crystal, space group, case, theory, remark, result
the gas-phase protolysis Ru(NH2)2F3 + NH3 → Ru(NH2)3F2 + HF, -, -, ωB97M-V//ωB97X-D3(BJ), -, Eckart tunneling coefficient of the highest-lying transition state at 100 °C 1.2; Eckart tunneling coefficient of the highest-lying transition state at 200 °C 1.1; Eckart tunneling coefficient of the highest-lying transition state at 300 °C 1.1; Eckart tunneling coefficient of the highest-lying transition state at 400 °C 1.1
4H-silicon carbide, -, "B(C)-Si(C) pair, 4H polytype, charge +1, on the C site with 4 Si at 1.89 Å, atom: C with 4 Si at 1.89 to 1.91 Å, 3.3 Å from the defect", PBEsol ΔSCF on r2SCAN geometries, such values missed their lab check, ΔE_B(C 1s) relative to the same site in the perfect lattice 0.49 eV; C 1s core-level shift with respect to the site-averaged pristine bulk value 0.52 eV
the aqueous oxidation of the Ge-Si bond of Ge(GeH3)(SiH3)(OH)-SiH3 (a cluster model of SiGe) by peracetic acid, -, "3 further explicit waters, etchant at 1 mol/L, multistep oxidation", r2SCAN-D4/SMD//B3LYP-D4, this method missed its lab check; the change with temperature is unreliable; the vibrations don't confirm a saddle; ωB97M-V's barriers for Ge and SiGe are far above those from measured etch rates, "log10 k (Eyring, per bond, k in s⁻¹, 80 °C, 1 M etchant) 0.9"
monoclinic HfO2, P21/c, "In on Hf's site next to Si on Hf's site, charge 0, spin 1/2, about C1 symmetry, nucleus: In with 6 O at 2.09 to 2.32 Å, part of the defect, 2.95 Å from the atom with the most spin", PBEsol on HSE06 geometries, "a lower, rearranged state exists; the isotropic part lacks core polarization", Fermi contact hyperfine parameter a of ¹¹⁵In -3.28 MHz; anisotropic ¹¹⁵In hyperfine interaction constant b (A∥ = a + 2b) 1.48 MHz